GGA-PBEsol predicts that a neutral Mo-on-W antisite (site 3 of 3) in TaW5Mo4 (P4/mmm) (40-atom cell) has a density of states within about 0.4 eV of the Fermi level of 0.526 states/eV per atom.

DFT-LDA predicts that a neutral Pt-site vacancy (7-fold site) in Ca3Pt7Al2 (C2/m) (36 atoms per supercell) has a density of states within about 0.4 eV of the Fermi level of 0.430 states/eV per atom.

r²SCAN predicts that Al replacing In (site 1 of 2) in YZnIn6 (P4/mmm) (substitution level 1/24) has a density of states within about 0.4 eV of the Fermi level of 0.453 states/eV per atom.

r²SCAN predicts that ZrTaC2 (R-3m) has a density of states within about 0.4 eV of the Fermi level of 0.245 states/eV per atom.

HSE gives Zn25Cd2 (P1) (intermediate pair) a density of states within about 0.4 eV of the Fermi level of 0.182 states/eV per atom.

r²SCAN gives Au substituting for Ni in Ta3Ni (Pm-3n) (1 in 8) a density of states within about 0.4 eV of the Fermi level of 1.012 states/eV per atom.

GGA-PBEsol gives ZrIrCuAl (F-43m) a density of states within about 0.4 eV of the Fermi level of 0.609 states/eV per atom.

GGA-PBEsol predicts that Pd2As (Cc) has a density of states within about 0.4 eV of the Fermi level of 0.351 states/eV per atom.

r²SCAN predicts that Y2Pt2Bi (P4/mbm) (remark: doubtful) has a density of states within about 0.4 eV of the Fermi level of 0.392 states/eV per atom.

r²SCAN gives Ba2SrV3O9 (P-3m1) a density of states within about 0.4 eV of the Fermi level of 0.349 states/eV per atom, a spin polarisation near the Fermi level of 90.91 % and a largest spin moment on one atom of 0.927 μB.

HISS gives Re substituting for Sc in rock-salt ScSe (Fm-3m) (25% Re) a density of states within about 0.4 eV of the Fermi level of 0.448 states/eV per atom.

GGA-PBEsol gives Bi substituting for Sn in Sr5Pd2Sn (Fmmm) (1 in 4) a density of states within about 0.4 eV of the Fermi level of 0.610 states/eV per atom.